Computed values

When Cu2CrS4 (I-42m) is calculated with HSE06 hybrid DFT, the calculated smallest direct gap is 1.438 eV.
We ran HSE06+D3 on C9H8BrNO2 (P-1) (P = 6 GPa) and found that its calculated smallest direct gap is 2.339 eV and its hole mass (harmonic mean over directions) is 0.832 m_e.
When Cd2Be4Se3Te3 (P3m1) is calculated with r2SCAN meta-GGA, the calculated smallest direct gap is 0.922 eV.
When MoS4W (P-6m2) is calculated with HSE12s, the calculated smallest direct gap is 1.816 eV. Experimentally, Mo0.5W0.5S2 (alloy, P63/mmc) has a smallest direct gap of 1.86 eV (300 K, A exciton transition energy, exciton binding not added).
When cubic antiperovskite Ca3OSn (P = 1 GPa) is calculated with HSE06 hybrid DFT, the calculated smallest direct gap is 0.424 eV.
We ran evGW0@r2SCAN on GeIn2O6Zn (R3) (under uniaxial strain of -2.4% in the [0001] direction) and found that its calculated smallest direct gap is 3.743 eV.
We ran r2SCAN-L on Pb2SSe2Sn2Te (Cm) and found that its calculated smallest direct gap is 0.800 eV.
When C9H5N (P-1) (P = 4 GPa) is calculated with HISS, the calculated smallest direct gap is 4.078 eV.
When Ga6PAs5 (Cm) (-3% biaxial strain in the (010) plane) is calculated with GLLB-SC, the calculated smallest direct gap is 1.337 eV.
When HLiO (R3m) is calculated with GW (G₀W₀@PBE), the calculated smallest direct gap is 7.822 eV.
We ran B3PW91 on 6H-Ba3O9SrTa2 (P = 6 GPa) and found that its calculated smallest direct gap is 6.089 eV.
When As3Fe2Pt2SbZr4 (C2) ((100) in-plane biaxial strain of -3%) is calculated with HSE06 hybrid DFT, the calculated smallest direct gap is 1.994 eV.
We ran HSE06+D3(BJ) on C18H12N2S2 (P-1) and found that its calculated smallest direct gap is 1.325 eV.
We ran DD-r2SCANH on CHN5O3 (Cc) (-2.4% uniaxial strain along [001], other dimensions held) and found that its calculated smallest direct gap is 7.007 eV.
When CeCl6KNa (Cm) is calculated with HSE06 hybrid DFT, the calculated smallest direct gap is 3.396 eV.
We ran HSE06+D3 on H4Si (C2/c) and found that its calculated smallest direct gap is 7.987 eV and its median energy of the optical transitions is 10.05 eV.
When CdAs2 (I4122) (+1.6% biaxial strain in the (100) plane) is calculated with HSEsol, the calculated smallest direct gap is 1.350 eV.
When C10H8I2N2Pt (C2/c) (at 1.5 GPa) is calculated with r2SCAN+D3(BJ)-ATM, the calculated smallest direct gap is 1.735 eV.
We ran optB88-vdW on La2Mo4O15 (P21/c) ((001) plane strained biaxially by +1%, remaining dimensions unchanged) and found that its calculated smallest direct gap is 3.243 eV.
We ran rVV10 on C10H4F2O2S (Pnma) (P = 1.5 GPa) and found that its calculated smallest direct gap is 3.311 eV.
We ran mBJ on C2KO2Rb (Cmcm) (under uniaxial strain of +1.5% in the [010] direction) and found that its calculated smallest direct gap is 4.591 eV.
We ran r2SCAN meta-GGA on LiLuS2 (R-3m) (-4.5% biaxial strain in the (0001) plane, other dimensions held) and found that its calculated smallest direct gap is 3.194 eV.
When I2KTl (R-3m) (P = 6 GPa) is calculated with HSE06 hybrid DFT, the calculated smallest direct gap is 3.531 eV and the hole mass (harmonic mean over directions) is 0.565 m_e.
When CdPb3Se2Te2 (R-3m) ((11-20) in-plane biaxial strain of +1.5%) is calculated with r2SCAN meta-GGA, the calculated smallest direct gap is 1.118 eV.